First-principles data

amorphous In-Ga-Zn oxide (In:Ga:Zn = 2:1:3), Ga atom (bonded to 5 O; 2.60 Å from the defect) at interstitial H (charge +1; as a hydroxyl; nearest metals In at 2.5 Å, In at 2.6 Å, Ga at 2.6 Å, Zn at 2.7 Å and In at 2.7 Å) by DFT-r2SCAN (remark: such values missed their lab check; a learned potential made the glass) → ⁷¹Ga NMR quadrupolar coupling parameter C_Q -16.1 MHz, EFG asymmetry parameter η 0.18
amorphous oxide of In and Ga in the atomic ratio 1:2, Ga atom (bonded to 4 O; to 6 O without the defect; 2.18 Å from the defect) at an O vacancy with one H 3.4 Å away (charge +1; as H on metal; the missing O was bonded to 1 In and 3 Ga; the metals nearest to the vacant site are Ga at 1.8 Å, Ga at 2.0 Å, Ga at 2.2 Å, In at 2.7 Å and Ga at 3.3 Å) by DFT-r2SCAN (remark: such values missed their lab check; a learned potential made the glass) → ⁷¹Ga NMR quadrupolar coupling parameter C_Q 16.4 MHz, EFG asymmetry parameter η 0.67
non-crystalline In–Ga–Zn oxide with [In]:[Ga]:[Zn] = 2:1:1, Ga atom (with a share of the trapped electrons; neighbours O at 1.85, 1.90 and 1.94 Å; nearest metal In at 2.61 Å; 1.68 Å from the defect) at an O vacancy (charge 0; the missing O was bonded to 1 In and 2 Ga; nearest metals In at 1.6 Å, Ga at 1.7 Å, Ga at 2.2 Å, Zn at 3.4 Å and Zn at 3.5 Å) by LAK on r2SCAN geometries (remark: such values missed their lab check; a learned potential made the glass) → ⁷¹Ga NMR quadrupolar coupling parameter C_Q -22.3 MHz, EFG asymmetry parameter η 0.57
non-crystalline In–Ga–Zn oxide with [In]:[Ga]:[Zn] = 1:4:1, Ga atom (bonded to 4 O at 1.81 to 1.86 Å), defect-free, quenched sample 8 by r2SCAN with semicore states (remark: such values missed their lab check; a learned potential made the glass) → ⁷¹Ga NMR quadrupolar coupling parameter C_Q 19.2 MHz
non-crystalline In–Ga–Zn oxide with [In]:[Ga]:[Zn] = 2:3:1, Ga atom (bonded to 4 O; 3.24 Å from the defect) at an O vacancy holding two H (charge +2; as one H on metal and a hydroxyl; the missing O was bonded to 1 In and 2 Ga; nearest metals Ga at 1.8 Å, In at 2.2 Å, Ga at 2.5 Å, Ga at 3.4 Å and Ga at 3.8 Å) by LAK on r2SCAN geometries (remark: such values missed their lab check; a learned potential made the glass) → ⁷¹Ga NMR quadrupolar coupling parameter C_Q 7.2 MHz
am-Ga2O3, Ga atom (bonded to 4 O; to 5 O without the defect; 2.30 Å from the defect) at an O vacancy with one H 3.0 Å away (charge -1; as H on metal; the missing O was bonded to 3 Ga; the metals nearest to the vacant site are Ga at 1.5 Å, Ga at 1.8 Å, Ga at 2.3 Å, Ga at 3.2 Å and Ga at 3.5 Å) by LAK on r2SCAN geometries (remark: such values missed their lab check; a learned potential made the glass; metals trap two of the electrons) → ⁷¹Ga NMR quadrupolar coupling parameter C_Q 40.0 MHz
am-InGaZnO4, Ga atom (with a share of the trapped electrons; neighbours O at 1.89 and 1.95 Å; H at 1.62 Å; nearest metal In at 2.61 Å; 1.59 Å from the defect) at an O vacancy with one H 2.6 Å away (charge -1; as H on metal; the missing O was bonded to 1 In, 1 Ga and 1 Zn; the metals nearest to the vacant site are In at 1.5 Å, Ga at 1.6 Å, Ga at 2.6 Å, Ga at 3.5 Å and Ga at 3.6 Å) by DFT-r2SCAN (remark: such values missed their lab check; a learned potential made the glass; the structure isn't a minimum in HSE06; metals trap two of the electrons, and in HSE06 such forms are almost never as stable as charge +1) → ⁷¹Ga NMR quadrupolar coupling parameter C_Q -23.2 MHz, EFG asymmetry parameter η 0.81
non-crystalline In–Ga–Zn oxide with [In]:[Ga]:[Zn] = 3:2:1, Ga atom (bonded to 5 O; to 4 O without the defect; 2.49 Å from the defect) at interstitial H (charge -1; as a hydroxyl; nearest metals Ga at 2.3 Å, In at 2.5 Å, Ga at 2.5 Å, In at 2.6 Å and In at 2.9 Å) by LAK on r2SCAN geometries (remark: such values missed their lab check; a learned potential made the glass; metals trap two of the electrons, and in HSE06 such forms are almost never as stable as charge +1; includes a lasting rearrangement of the glass) → ⁷¹Ga NMR quadrupolar coupling parameter C_Q 27.0 MHz
amorphous oxide of In and Ga in the atomic ratio 1:5, Ga atom (bonded to 4 O; to 5 O without the defect; 2.53 Å from the defect) at an O vacancy (charge +2; the missing O was bonded to 3 Ga; nearest metals Ga at 1.8 Å, Ga at 2.3 Å, Ga at 2.4 Å, Ga at 2.5 Å and In at 3.5 Å) by DFT-r2SCAN (remark: such values missed their lab check; a learned potential made the glass) → ⁷¹Ga NMR quadrupolar coupling parameter C_Q -15.2 MHz, EFG asymmetry parameter η 0.52
amorphous oxide of Ga and Zn in the atomic ratio 2:1, Ga atom (neighbours O at 1.86, 1.97, 2.04 and 2.09 Å; H at 1.60 Å; nearest metal Zn at 2.91 Å; 1.6 Å from the defect) at an O vacancy holding two H (charge 0; as two H on metals; the missing O was bonded to 2 Ga and 2 Zn; nearest metals Zn at 1.7 Å, Ga at 2.0 Å, Ga at 2.2 Å, Zn at 2.4 Å and Zn at 3.5 Å) by HSE06 on r2SCAN geometries (remark: such values missed their lab check; a learned potential made the glass) → ⁷¹Ga NMR quadrupolar coupling parameter C_Q -18.5 MHz, EFG asymmetry parameter η 0.76
amorphous oxide of Ga and Zn in the atomic ratio 5:1, Ga atom (with a share of the trapped electrons; neighbours O at 1.86, 1.89 and 1.96 Å; nearest metal Ga at 2.49 Å; 1.52 Å from the defect) at an O vacancy (charge 0; the missing O was bonded to 3 Ga; nearest metals Ga at 1.5 Å, Ga at 1.7 Å, Ga at 2.4 Å, Ga at 3.1 Å and Ga at 3.4 Å) by HSE06 on r2SCAN geometries (remark: such values missed their lab check; a learned potential made the glass) → ⁷¹Ga NMR quadrupolar coupling parameter C_Q 11.6 MHz, EFG asymmetry parameter η 0.30
amorphous oxide of In and Ga in the atomic ratio 1:1, Ga atom (bonded to 4 O; 3.05 Å from the defect) at an O vacancy holding two H (charge +2; as one H on metal and a hydroxyl; the missing O was bonded to 3 Ga; nearest metals Ga at 1.9 Å, Ga at 2.0 Å, Ga at 2.4 Å, In at 3.3 Å and Ga at 3.3 Å) by HSE06 on r2SCAN geometries (remark: such values missed their lab check; a learned potential made the glass) → ⁷¹Ga NMR quadrupolar coupling parameter C_Q 12.7 MHz
amorphous oxide of Ga and Zn in the atomic ratio 1:1, Ga atom (bonded to 4 O; 2.83 Å from the defect) at interstitial H (charge -1; as H on metal; nearest metals Zn at 1.6 Å, Zn at 2.2 Å, Zn at 2.4 Å, Zn at 2.8 Å and Ga at 2.8 Å) by HSE06 on r2SCAN geometries (remark: such values missed their lab check; a learned potential made the glass; usually not the lowest form at this charge; includes a lasting rearrangement of the glass) → ⁷¹Ga NMR quadrupolar coupling parameter C_Q 19.4 MHz
non-crystalline In–Ga–Zn oxide with [In]:[Ga]:[Zn] = 1:3:2, Ga atom (bonded to 5 O at 1.85 to 2.16 Å), defect-free, quenched sample 8 by LAK on r2SCAN geometries (remark: such values missed their lab check; a learned potential made the glass) → ⁷¹Ga NMR quadrupolar coupling parameter C_Q 16.5 MHz
non-crystalline In–Ga–Zn oxide with [In]:[Ga]:[Zn] = 1:1:2, Ga atom (bonded to 4 O; 2.33 Å from the defect) at interstitial H (charge -1; as a hydroxyl; nearest metals Ga at 2.3 Å, Ga at 2.4 Å, In at 2.8 Å, In at 2.8 Å and Zn at 2.9 Å) by DFT-r2SCAN (remark: such values missed their lab check; a learned potential made the glass; it may ionize in a larger cell; metals trap two of the electrons, and in HSE06 such forms are almost never as stable as charge +1; includes a lasting rearrangement of the glass) → ⁷¹Ga NMR quadrupolar coupling parameter C_Q -10.1 MHz, EFG asymmetry parameter η 0.53
non-crystalline In–Ga–Zn oxide with [In]:[Ga]:[Zn] = 1:2:1, Ga atom (bonded to 4 O at 1.80 to 1.95 Å), defect-free, quenched sample 7 by r2SCAN with semicore states (remark: such values missed their lab check; a learned potential made the glass) → ⁷¹Ga NMR quadrupolar coupling parameter C_Q -22.7 MHz